Simulation summary

Crystal; System; Functional; Remark; Result
β-Si3N4(0001) with 6.0 NH2 and 6.0 NH per nm²; "reaction N-HfCl2(NH2)* + NH3 → N-HfCl(NH2)2* + HCl (co-reactant's ligand exchange; following N-H* + HfCl4 → N-HfCl3* + HCl and then N-HfCl3* + NH3 → N-HfCl2(NH2)* + HCl; the grafted Hf is bonded to one N and three NH2 of the surface), 1.50 nm² cell"; HSE06-D3(BJ)//r²SCAN+rVV10; r2SCAN+rVV10 missed its lab check on barriers; "E_a from an intermediate 1.22 eV; saddle-point energy relative to the separated reactants 0.53 eV; reverse reaction barrier relative to the adsorbed product state 0.97 eV; energetic span of the reaction path, desorption included (largest rise from any state to a later one) 2.06 eV"
free molybdenum atom; unrestricted Kohn–Sham, lowest solution located; scalar-relativistic r²SCAN; -; "net number of unpaired spins 6; highest occupied orbital energy -4.82 eV"
gaseous Ru(CO)3(PMe3); name: tricarbonyl(trimethylphosphine)ruthenium; binary-encounter-Bethe (BEB) theory on Hartree-Fock orbitals with an ωB97M-V threshold; "not checked against measurements; Hartree-Fock's electronic state may differ from DFT's"; "maximum total electron-impact ionization cross section 25.0 Å²; energy of the electron-impact ionisation cross-section maximum 82 eV"
polar orthorhombic (Pca21) HfO2 with Ba on 6.25% of the cation sites and compensating vacancies on 3.12% of the O sites; (001) film, 0% biaxial strain, one Hf30Ba2O62 SQS; r²SCAN+rVV10; -; "effective coordination number (ECN) of Ba 6.7; average bond distance of Ba to its bonded neighbors 2.600 Å; effective coordination number (ECN) of Hf 6.5; average bond distance of Hf to its bonded neighbors 2.125 Å; effective coordination number (ECN) of O 3.2; average bond distance of O to its bonded neighbors 2.126 Å"
AlH3Br(a) → AlH2Br(a) + H(a) on the Al-terminated (110) face of Al3Ti; -; RPBE//rev-vdW-DF2; -; E_TS − E_IS, with the adsorbed reactant as initial state 0.14 eV
clean InP(110); reaction Zn (adatom) + In (top layer) → Zn (top layer) + In (adatom) (an adatom's exchange into the top layer), 1.47 nm² cell; HSE06-D3(BJ)//r²SCAN+rVV10; not checked against measurements; "activation energy 1.17 eV; activation energy for the back reaction 1.52 eV"
reaction Ta(CO)* → Ta* + CO* on N-terminated ε-TaN(10-11); -; harmonic transition-state theory on rev-vdW-DF2; "this method missed its lab check on barriers; a lower minimum than the products' lies just after the saddle"; lg(k_rev/s⁻¹) at 300 °C, site-normalised, unit coverages 13.1
amorphous gallium zinc oxide with an atomic Ga:Zn ratio of 1:5; "Zn atom (bonded to 4 O; 3.32 Å from the defect) at an O vacancy holding one H (charge -1; as H on metal; the missing O was bonded to 1 Ga and 3 Zn; nearest metals Zn at 1.4 Å, Zn at 1.9 Å, Zn at 2.0 Å, Ga at 2.3 Å and Zn at 3.3 Å)"; LAK on r²SCAN geometries; "such values missed their lab check; a learned potential made the glass; it may ionize in a larger cell; metals trap two of the electrons, and in HSE06 such forms are almost never as stable as charge +1"; QCC C_Q for Zn-67 20.3 MHz